| Compound | Symmetry | Case | Functional | Result |
|---|---|---|---|---|
| RuLaSi3 | I4mm, #107 | - | hybrid DFT (HSE06) | volume 17.9 Å³/atom |
| Ga2Na2OSe3 | C2, #5 | - | r2SCAN+D4 | energy of formation -1.24 eV/atom |
| Sc2YLi3S3Te3 | P31m, #157 | (10-10) in-plane biaxial strain of -0.8% | DFT-PBEsol | energy relative to the unstrained cell 0.793 meV/atom; mean in-plane stress, positive in tension -0.663 GPa |
| ZnCdSe2 | R3m, #160 | (0001) in-plane biaxial strain of +2% | vdW-DF2 | volume 28.9 Å³/atom |